crystal & functional & remark & 200 °C forward rate constant, log10(k/s⁻¹) & 300 °C forward rate constant, log10(k/s⁻¹) & 400 °C forward rate constant, log10(k/s⁻¹) & common logarithm of the rate constant of the back reaction in s⁻¹ per site, at 300 °C and unit coverages \\
\hline
CH2CH* fragmentation step giving CH2* + CH* on a CoSi2(110) slab with an Co/Si mixed termination & harmonic transition-state theory on r2SCAN+rVV10//rev-vdW-DF2 & the same calculation in rev-vdW-DF2 missed its lab check on barriers & 1.0 & 3.0 & 4.5 & 0.2 \\